Calculated properties

Al2Au2ZrHf in Amm2 | HSEsol (remark: doubtful: the cell and its end members may not have kept one structure) | ZrAuAl–HfAuAl mixing energy (P-6m2 endmembers as reference) -24.79 meV/atom
Al4Au4ZrHf3 in Imm2 | r2SCAN meta-GGA (remark: doubtful: the reference from which the result counts may be unsound) | ZrAuAl–HfAuAl mixing energy (P-6m2 endmembers as reference) -0.572 meV/atom